- Ca8In2SiN4 (space group Ibam): r2SCAN meta-GGA electron mass (along b) 0.80 m_e, electron mass (along c) 0.98 m_e, electron mass (along a) 1.1 m_e
- CrF4 (space group I41md): r²SCAN+U electron mass (in the ab plane) 6.7 m_e
- KPd2O3 (space group R-3m): r2SCAN meta-GGA electron mass (in the ab plane) 2.8 m_e, electron mass (along c) 42 m_e
- C22H18Cl2N2Pd (space group P-1): r²SCAN+rVV10 electron mass (at 3° from [1−10]) 7.8 m_e, electron mass (at 10° from [101]) 20 m_e, electron mass (at 9° from [11−1]) 31 m_e
- NaTbS2 (space group R-3m): r2SCAN meta-GGA electron mass (in the ab plane) 0.49 m_e, electron mass (along c) 0.71 m_e
- Y2NiTiO6 (space group P21/c): r²SCAN+U electron mass (along b) 2.4 m_e, electron mass (at 23° from the normal to the bc plane) 3.5 m_e, electron mass (at 3° from [10−1]) 24 m_e
- SrMg3GeN4 (space group I41/a): r2SCAN meta-GGA electron mass (in the ab plane) 0.26 m_e, electron mass (along c) 0.28 m_e
- In2HfF11 (space group Ibam): r2SCAN meta-GGA electron mass (along b) 13 m_e
- CrTeBr (space group P3m1): r²SCAN+rVV10 electron mass (in the ab plane) 1.2 m_e, electron mass (along c) 1.1 m_e
- Cs2LaYSe4 (space group P2/m): r²SCAN+rVV10 electron mass (along b) 0.49 m_e, electron mass (at 8° from the normal to the bc plane) 0.54 m_e, electron mass (at 8° from c) 0.62 m_e
- RbLa2Ti2NbO10 (space group P4mm): r2SCAN meta-GGA electron mass (in the ab plane) 0.42 m_e
- Ag2CoV2S6 (space group C2/m): r2SCAN meta-GGA electron mass (at 4° from c) 3.9 m_e, electron mass (along b) 9.7 m_e, electron mass (at 4° from the normal to the bc plane) 21 m_e
- CuPO3 (space group C2/m): r2SCAN meta-GGA electron mass (at 4° from [10−1]) 0.50 m_e, electron mass (along [101]) 1.0 m_e, electron mass (along b) 1.1 m_e
- Li2MgSnS4 (space group I-4): r2SCAN meta-GGA electron mass (in the ab plane) 0.47 m_e, electron mass (along c) 0.62 m_e
- Rb3LaCe2S6 (space group C2/m): r²SCAN+rVV10 electron mass (at 2° from the normal to the ab plane) 1.8 m_e, electron mass (at 2° from a) 2.5 m_e, electron mass (along b) 2.6 m_e
- C16H10Br2F4N2 (space group P-1): r²SCAN+rVV10 electron mass (at 16° from [1−1−1]) 4.5 m_e, electron mass (at 30° from [111]) 10 m_e, electron mass (at 2° from [1−11]) 26 m_e